At the r2SCAN+rVV10 level, SiMe3(NHSiMe3) adsorbed on bare C54-TiSi2(001) (coverage 0.64 per nm², intact) (remark: the thin slab distorts; the surface is metastable, as it has a lower form; a bond of the surface opens) shows a d$_{min}$(C_ads-Ti_surf) of 2.55 Å, a d$_{min}$(H_ads-Ti_surf) of 2.20 Å, a largest change in Si-C bond length on adsorption of 0.025 Å and a largest change in C-H bond length on adsorption of 0.014 Å.